First-principles data

the reaction of adsorbed Ir(CH2CHCH2)(CO)3 with adsorbed O to give adsorbed Ir(CH2CHCH)(CO)3 and adsorbed OH on Ir(211) pre-covered with 7.7 O atoms per nm² (simulation cell of 1.82 nm² in the surface plane) was studied in r2SCAN+rVV10//rev-vdW-DF2 (remark: the same calculation in rev-vdW-DF2 missed its lab check on clean surfaces' barriers; an adsorbed state may be short-lived; it may split as it lands; only an estimate, as no saddle converged), where its ETS − EIS, with the reactants adsorbed separately as the initial state equals 0.96 eV.
Within rev-vdW-DF2, the reaction (MeCp)* + O* → cyclo[C(CH2)CHCHCHCH]* + OH* on Rh(100) (remark: this method missed its lab check) is found to have an ETS − EIS, with the reactants adsorbed separately as the initial state of 0.75 eV.